| crystal | system | method | remark | result |
|---|---|---|---|---|
| reaction Co(EtCp)2* → Co(EtCp)* + (EtCp)* on Si-terminated CoSi2(111) precovered with 8.1 H per nm² | cell cross-section 1.49 nm^2 | harmonic transition-state theory on r²SCAN+rVV10//rev-vdW-DF2 | the same calculation in rev-vdW-DF2 missed its lab check on clean surfaces' barriers; the layer has a lower arrangement that the search missed; the saddle is mainly another motion than the bond's breaking; may be too fast, as any rise to the separated fragments isn't counted | log₁₀ of the forward rate constant k$_f$ (s⁻¹) at 200 °C 1.0; log₁₀ of the forward rate constant k$_f$ (s⁻¹) at 300 °C 3.3; log₁₀ of the forward rate constant k$_f$ (s⁻¹) at 400 °C 4.9 |
| reaction Al(CH3)* → Al* + CH3* on Al/Rh-terminated RhAl(110) precovered with 5.9 Al(CH3) per nm² | cell cross-section 1.01 nm^2 | harmonic transition-state theory on rev-vdW-DF2 | this method missed its lab check on clean surfaces' barriers; the barrier may be too high, as the path starts above the reactants' lowest state; the saddle has no imaginary mode on a rigid slab | log₁₀ of the forward rate constant k$_f$ (s⁻¹) at 200 °C -6.5; log₁₀ of the forward rate constant k$_f$ (s⁻¹) at 300 °C -3.1; log₁₀ of the forward rate constant k$_f$ (s⁻¹) at 400 °C -0.8 |
| SiI$_2$N(CH$_3$)$_2$* → N(CH$_3$)$_2$* + SiI$_2$* on the Mo/Si-terminated tetragonal MoSi$_2$(110) surface | - | harmonic transition-state theory on r²SCAN+rVV10//rev-vdW-DF2 | the same calculation in rev-vdW-DF2 missed its lab check on barriers; an adsorbate has partly split; the barrier may be far too high, as the path may not begin at the reactant's lowest pose | log₁₀ of the forward rate constant k$_f$ (s⁻¹) at 200 °C -3.0; log₁₀ of the forward rate constant k$_f$ (s⁻¹) at 300 °C -0.3; log₁₀ of the forward rate constant k$_f$ (s⁻¹) at 400 °C 1.6 |
| Al(CH$_3$)$_2$F* → Al(CH$_3$)$_2$* + F* on Al/Ru-terminated RuAl(110) | - | harmonic transition-state theory on rev-vdW-DF2 | this method missed its lab check on barriers | log₁₀ of the forward rate constant k$_f$ (s⁻¹) at 200 °C 5.5; log₁₀ of the forward rate constant k$_f$ (s⁻¹) at 300 °C 6.9; log₁₀ of the forward rate constant k$_f$ (s⁻¹) at 400 °C 7.8; log₁₀(k_−1/s⁻¹), reverse step, per site with θ = 1 for each reacting adsorbate, T = 300 °C 10.8; log₁₀ of the surface reaction probability per collision from the gas phase at 300 °C 0.0 |
| HCO* dissociation to CH* and O* on the Al/Co-terminated CoAl(110) surface at a preadsorbed Al(CH$_3$) coverage of 3.3 nm⁻² | cell cross-section 0.91 nm^2 | harmonic transition-state theory on RPBE//rev-vdW-DF2 | the program warned about an electronic state | log₁₀ of the forward rate constant k$_f$ (s⁻¹) at 200 °C 8.5; log₁₀ of the forward rate constant k$_f$ (s⁻¹) at 300 °C 9.3; log₁₀ of the forward rate constant k$_f$ (s⁻¹) at 400 °C 9.8; log₁₀(k_−1/s⁻¹), reverse step, per site with θ = 1 for each reacting adsorbate, T = 300 °C 1.7 |
| fragmentation of CHC* into surface-bound CH and C on the silicon/titanium-terminated (131) plane of C54 TiSi$_2$ (unit cell with a < b < c) | - | harmonic transition-state theory on RPBE//rev-vdW-DF2 | - | log₁₀ of the forward rate constant k$_f$ (s⁻¹) at 200 °C -1.3; log₁₀ of the forward rate constant k$_f$ (s⁻¹) at 300 °C 1.2; log₁₀ of the forward rate constant k$_f$ (s⁻¹) at 400 °C 3.0 |
| the reaction MoH2Cp2* + H* → MoHCp2* + H2* on Mo(110) precovered with 11.4 H per nm² | 1.75 nm² cell | harmonic transition-state theory on RPBE//rev-vdW-DF2 | an adsorbate's ring lies on the surface, and has nearly left its metal; an adsorbed state may be short-lived; the barrier may be far too high, as the path may not begin at the reactant's lowest pose; may be too fast, as any rise to the separated fragments isn't counted | log10(k$_f$/s⁻¹) at 200 °C, per site at unit coverages -18.7; log10(k$_f$/s⁻¹) at 300 °C, per site at unit coverages -12.9; log10(k$_f$/s⁻¹) at 400 °C, per site at unit coverages -8.9 |
| the reaction CH3Br* → CH3* + Br* on W(110) | - | harmonic transition-state theory on rev-vdW-DF2 | this method missed its lab check on barriers | log₁₀ of the forward rate constant k$_f$ (s⁻¹) at 200 °C 10.7; log₁₀ of the forward rate constant k$_f$ (s⁻¹) at 300 °C 11.2; log₁₀ of the forward rate constant k$_f$ (s⁻¹) at 400 °C 11.5; log₁₀(k_−1/s⁻¹), reverse step, per site with θ = 1 for each reacting adsorbate, T = 300 °C -9.1; log₁₀ of the surface reaction probability per collision from the gas phase at 300 °C 0.0 |
| reaction of adsorbed IrCl(CO)$_3$ with adsorbed B to give adsorbed Ir(CO)$_3$ and adsorbed BCl on Ir(111) pre-covered with 21.3 B atoms per nm² | cell cross-section 1.03 nm^2 | harmonic transition-state theory on RPBE//rev-vdW-DF2 | the surface itself rearranges; an adsorbed state may be short-lived; the search may have missed a lower arrangement of the layer; may be too fast, as any rise to the separated fragments isn't counted | log10(k$_f$/s⁻¹) at 200 °C, per site at unit coverages 6.8; log10(k$_f$/s⁻¹) at 300 °C, per site at unit coverages 8.2; log10(k$_f$/s⁻¹) at 400 °C, per site at unit coverages 9.2 |
| the reaction CHCHCCHCH* → CHCHCCHC* + H* on Al/Cu-terminated η2-CuAl(001) (axes b < c < a) | - | harmonic transition-state theory on RPBE//rev-vdW-DF2 | - | log₁₀ of the forward rate constant k$_f$ (s⁻¹) at 200 °C -7.0; log₁₀ of the forward rate constant k$_f$ (s⁻¹) at 300 °C -3.4; log₁₀ of the forward rate constant k$_f$ (s⁻¹) at 400 °C -0.9; log₁₀(k_−1/s⁻¹), reverse step, per site with θ = 1 for each reacting adsorbate, T = 300 °C 5.7 |
| CH$_3$CH(CH$_3$)N* → CH$_3$C(CH$_3$)N* + H* on the Al-terminated NiAl(100) surface | - | harmonic transition-state theory on rev-vdW-DF2 | this method missed its lab check on barriers | log₁₀ of the forward rate constant k$_f$ (s⁻¹) at 200 °C 12.0; log₁₀ of the forward rate constant k$_f$ (s⁻¹) at 300 °C 12.1; log₁₀ of the forward rate constant k$_f$ (s⁻¹) at 400 °C 12.2; log₁₀(k_−1/s⁻¹), reverse step, per site with θ = 1 for each reacting adsorbate, T = 300 °C 6.4 |
| reaction Hf(N(CH3)2)2CpN* → Hf(N(CH3)2)2(Cp)* + N* on Hf/N-terminated HfN(100) | - | harmonic transition-state theory on rev-vdW-DF2 | this method missed its lab check on barriers; only an estimate, as no saddle converged | log₁₀ of the forward rate constant k$_f$ (s⁻¹) at 200 °C -11.1; log₁₀ of the forward rate constant k$_f$ (s⁻¹) at 300 °C -6.9; log₁₀ of the forward rate constant k$_f$ (s⁻¹) at 400 °C -4.0 |
| elementary step HCOOH* → COOH* + H* on the Ru(0001) surface precovered by 3.1 Me-amd nm⁻² | 1.59 nm² cell, Me-amd: N,N'-dimethylacetamidinate | harmonic transition-state theory on rev-vdW-DF2 | this method missed its lab check on clean surfaces' barriers | log₁₀ of the forward rate constant k$_f$ (s⁻¹) at 200 °C 8.8; log₁₀ of the forward rate constant k$_f$ (s⁻¹) at 300 °C 9.3; log₁₀ of the forward rate constant k$_f$ (s⁻¹) at 400 °C 9.7; log₁₀(k_−1/s⁻¹), reverse step, per site with θ = 1 for each reacting adsorbate, T = 300 °C 2.4 |
| NiCl$_2$* → NiCl* + Cl* on the Al-terminated Ni$_2$Al$_3$(10-11) surface | - | harmonic transition-state theory on RPBE//rev-vdW-DF2 | it probably has a faster way to split | log₁₀ of the forward rate constant k$_f$ (s⁻¹) at 200 °C 11.3; log₁₀ of the forward rate constant k$_f$ (s⁻¹) at 300 °C 11.5; log₁₀ of the forward rate constant k$_f$ (s⁻¹) at 400 °C 11.6; log₁₀(k_−1/s⁻¹), reverse step, per site with θ = 1 for each reacting adsorbate, T = 300 °C 9.0; log₁₀ of the surface reaction probability per collision from the gas phase at 300 °C 0.0 |
| conversion of the ring species cyclo[C(CH$_3$)N(CH$_3$)SiHN(CH$_3$)]* to cyclo[C(CH$_3$)N(CH$_3$)SiN(CH$_3$)]* with release of H* onto Ni(111) | - | harmonic transition-state theory on RPBE//rev-vdW-DF2 | the barrier may be far too high, as the top wasn't joined to the reactant; no saddle, as the path falls straight to the products | log₁₀ of the forward rate constant k$_f$ (s⁻¹) at 200 °C 7.1; log₁₀ of the forward rate constant k$_f$ (s⁻¹) at 300 °C 7.9; log₁₀ of the forward rate constant k$_f$ (s⁻¹) at 400 °C 8.5; log₁₀(k_−1/s⁻¹), reverse step, per site with θ = 1 for each reacting adsorbate, T = 300 °C 6.0 |
| bond scission in AlH(CH$_3$)$_2$* giving AlH(CH$_3$)* and CH$_3$* on the Al-terminated (110) facet of Al$_3$Ti bearing 17.1 Al adatoms per nm² | cell cross-section 1.4 nm^2 | harmonic transition-state theory on optB88-vdW//rev-vdW-DF2 | the same calculation in rev-vdW-DF2 missed its lab check on clean surfaces' barriers; the barrier may be too high, as the path starts above the reactants' lowest state | log₁₀ of the forward rate constant k$_f$ (s⁻¹) at 200 °C 7.3; log₁₀ of the forward rate constant k$_f$ (s⁻¹) at 300 °C 8.1; log₁₀ of the forward rate constant k$_f$ (s⁻¹) at 400 °C 8.7; log₁₀(k_−1/s⁻¹), reverse step, per site with θ = 1 for each reacting adsorbate, T = 300 °C 9.8; log₁₀ of the surface reaction probability per collision from the gas phase at 300 °C 0.0 |